Simulation summary

Calculations on LiMoTeS (space group F-43m) with DFT (r2SCAN) yield a crystal density of 5.85 g/cm³, an energy above the lowest-energy combination of other phases of 77 meV atom⁻¹ and a cohesive energy Ec of 3.93 eV per atom.
With DFT (r2SCAN), we obtain for Ba3InO4F (space group P-43m) a crystal density of 5.51 g/cm³, an energy above the lowest-energy combination of other phases of 63 meV atom⁻¹ and a cohesive energy Ec of 5.04 eV per atom.
Calculations on Th7C3O2 (space group Immm) with DFT (r2SCAN) yield a crystal density of 11.06 g/cm³, an energy above the lowest-energy combination of other phases of 105 meV atom⁻¹, a cohesive energy Ec of 7.01 eV per atom and a density of states at the Fermi energy of 0.81 per eV per atom.
With DFT (r2SCAN), we obtain for Ni2O3(ClO4) (space group P-3) a crystal density of 3.21 g/cm³, an energy above the lowest-energy combination of other phases of 109 meV atom⁻¹ and a cohesive energy Ec of 3.52 eV per atom.
Calculations on Cs3RbBr4 (space group Im-3m) with r2SCAN+rVV10 yield a crystal density of 4.43 g/cm³, an energy above the lowest-energy combination of other phases of 8 meV atom⁻¹ and a cohesive energy Ec of 3.17 eV per atom.
Calculations on TiCl3 (space group P-1) with r2SCAN+U yield a crystal density of 2.49 g/cm³ and an energy above the lowest-energy combination of other phases of -104 meV atom⁻¹. As measured, TiCl3 (hexagonal) has a density of 2.64 g/cm³ (298 K).
Calculations on Mn2OSe (space group P4/mmm) with r2SCAN+rVV10 yield a crystal density of 5.46 g/cm³, an energy above the lowest-energy combination of other phases of 76 meV atom⁻¹ and a cohesive energy Ec of 4.47 eV per atom.
Calculations on Hf2Nb3Ni6Ir9 (space group R-3m) with DFT (r2SCAN) yield a crystal density of 16.00 g/cm³, an energy above the lowest-energy combination of other phases of 37 meV atom⁻¹, a cohesive energy Ec of 6.77 eV per atom and a density of states at the Fermi energy of 0.40 per eV per atom.
Calculations on SrN (space group P-62m) (no spin) with r2SCAN+rVV10 yield a crystal density of 4.90 g/cm³ and a cohesive energy Ec of 3.91 eV per atom.
Calculations on RaNi2P4 (space group Immm) with DFT (r2SCAN) yield a crystal density of 6.16 g/cm³, an energy above the lowest-energy combination of other phases of 6 meV atom⁻¹, a cohesive energy Ec of 4.17 eV per atom and a density of states at the Fermi energy of 0.29 per eV per atom.
Calculations on KBiClF7 (space group C2/m) with DFT (r2SCAN) yield a crystal density of 3.73 g/cm³, an energy above the lowest-energy combination of other phases of 25 meV atom⁻¹ and a cohesive energy Ec of 3.04 eV per atom.
Calculations on CsLaRu2O7 (space group P4/mmm) with DFT-PBEsol yield a crystal density of 6.12 g/cm³ and a density of states at the Fermi energy of 0.19 per eV per atom.